Computed values

When an ordered monolayer of the thiol C12H23F3S (R-SH → RS* + ½ H2, R = 12,12,12-trifluorododecyl) on clean Cu(100) (3.16 molecules per nm², 1 per cell) is calculated with rev-vdW-DF2 (remark: not checked against measurements; without the metal adatoms that real thiolates bind), the average reaction energy per adsorbate (uncoated surface and gas as reference, negative = favourable) is -2.43 eV and the monolayer formation energy per unit area from the uncoated surface and the gas (negative if favourable) is -7.7 eV/nm².